Simulation summary

1. monoclinic K₂S₂O₅ (space group P2₁/m): HSE06 calculated widest gap near the Fermi level 4.867 eV, calculated gap between filled and empty levels 4.867 eV
2. tetragonal ZnLiPO₄ (space group I-4), Sn_P defect, 1 of 5 replaced: RS-DDH (remark: doubtful: the run may have ended in a false, metastable or unconverged electronic or spin state) calculated widest gap near the Fermi level 4.473 eV, calculated gap between filled and empty levels 0.000 eV